## unsupported 6-cation-layer Hf$_{0.5}$Zr$_{0.5}$O$_2$ (100) slab cleaved from the monoclinic P21/c phase, layered Hf/Zr ordering, 2 adsorbed HF per face, 27 Å² surface cell
HSE06 on r2SCAN+rVV10 geometries results
remark: not checked against measurements
surface energy per unit area (mean of both faces, relative to the crystal and free HF at 0 K): -0.72 J m⁻²
E$_{form}$ from bulk monoclinic P21/c and free molecular HF at 0 K: -206.5 meV per cation
binding energy per adsorbed HF relative to the pristine film (negative for favorable binding): -2.088 eV

## pre-reactive complex of the abstraction ZnCl$_2$ + SiH$_3$ → ZnCl + SiH$_3$Cl in the gas phase, doublet spin state
ωB97X-D3(BJ) results
molar entropy at 298 K and 1 bar referenced to the isolated reactants: -101.6 J/(mol K)
internuclear distance R(Zn–Si) of the additional bond between the two reactant fragments: 2.67 Å
bond order (Mayer) of the additional Zn···Si bonding interaction between the reactants: 0.39
Hirshfeld charge of the first reactant fragment: -0.12 e
N$_α$ − N$_β$ on the first reactant fragment: 0.35